Calculated properties

FeMnTiV [P4mm]
functional: r2SCAN
DOS at EF: 0.56 per eV per atom

NiAl2Se4 [R-3m]
functional: r2SCAN+rVV10
magnitude of CQ(Al): 8.23 MHz
highest Al NQR frequency: 2.47 MHz

N2OZr2 [P1]
functional: r2SCAN shifted to the HSE06 gap
n(589 nm) at 48° from c: 2.67
principal refractive index at 589 nm (29° from a): 2.68
refractive index at 589 nm nearly normal to the ac plane: 2.70

Ge3Li2Y2 [Cmcm]
functional: r2SCAN
R(450 nm): 47 %
R(550 nm): 47 %
R(633 nm): 47 %
R(650 nm): 46 %

GaInMoO6 [P4_2nm]
functional: r2SCAN
mean atoms-in-molecules (AIM) charge on In: 2.04 e
mean atoms-in-molecules (AIM) charge on Ga: 2.06 e
mean atoms-in-molecules (AIM) charge on Mo: 2.92 e
mean atoms-in-molecules (AIM) charge on O: -1.17 e

BiGa4Sn [F-43m]
functional: r2SCAN
unscreened intraband plasma energy: 9.78 eV
lowest bulk plasmon energy: 13.50 eV
quasi-static Q_LSPR (−ε1/ε2) at 633 nm: 2.3
αs (opaque sample): 10 %
visible light transmittance of a 10 nm film: 9 %
average imaginary part of the interband relative permittivity (800–2500 nm): 96

AsFrNa2S4 [I-42m]
functional: r2SCAN+rVV10
theoretical Eg (direct): 2.46 eV
theoretical electronic band gap Eg with SOC included: 2.35 eV
theoretical lowest direct energy gap with spin–orbit effects: 2.45 eV

CaCl6Cs2V [Fm-3m]
functional: r2SCAN+U+rVV10
V/N: 27.9 Å³ per atom